Calculations on MoI4* dissociation into MoI3* and I* on Si-terminated Mo3Si(110) with 14.8 preadsorbed H atoms per nm² (surface cell area 1.35 nm²) with r2SCAN+rVV10//rev-vdW-DF2 (remark: the same calculation in rev-vdW-DF2 missed its lab check on clean surfaces' barriers; the layer rearranges into a higher form than its reference, and a lower one may exist; an adsorbed state may be short-lived) yield an ETS − EIS, with the adsorbed reactant as initial state of 0.62 eV.
Calculations on the reaction AlH(Cp)* → AlH* + (Cp)* on Al/Cu-terminated η2-CuAl(001) (axes b < c < a) with RPBE//rev-vdW-DF2 yield an ETS − EIS, with the adsorbed reactant as initial state of 0.44 eV.